Calculated properties

α-cristobalite SiO2(101) with a single-silanol density of 4.9 nm⁻², band of the Si-O stretch of O bonded to Hf and Si (mixed with the Hf-O stretch of O bonded to Hf and Si; one mode per cell) at the reacting site after the step O-HfI3* + H → O-HfI2* + HI (earlier: HfI4 binds at O-H and loses I as HI), computational cell 1.6 nm² in area by PBEsol (remark: such values missed their lab check in r2SCAN+rVV10; the product may have lower forms) => harmonic vibrational wavenumber ν̃ 1003 cm^-1
elemental silicon, substitutional boron dopant neighboring manganese at an interstitial site (B_Si–Mn_i), charge 0, Cs but nearly C3v symmetry, local vibrational mode: the highest of 3 by HSE06 at r²SCAN's lattice => harmonic vibrational frequency (64-site supercell, single k-point) 670 cm^-1
4H-carborundum (#186), boron replacing silicon neighboring phosphorus replacing silicon (B_Si–P_Si), 4H polytype, charge 0, Cs symmetry, local vibrational mode: the 3rd highest of 3 found about its light atoms, in a phonon gap by PBEsol at r²SCAN's lattice (remark: its lab check passed, but had no case like this; the defect has a further local mode, which wasn't calculated) => ω_harm 698 cm^-1
hydroxylated monoclinic HfO2(-111), with 2.3 terminal OH and 2.3 bridging OH per nm², band of the bend of OH bonded to two Hf (the higher in wavenumber of 2 such; 2 modes per cell) at the reacting site before the step O-H* + SiH3(NSi2H6) → O-SiH3* + disilazane, 1.3 nm² cell by rev-vdW-DF2 (remark: such values missed their lab check in r2SCAN+rVV10) => intensity-weighted band centre (harmonic) 1075 cm^-1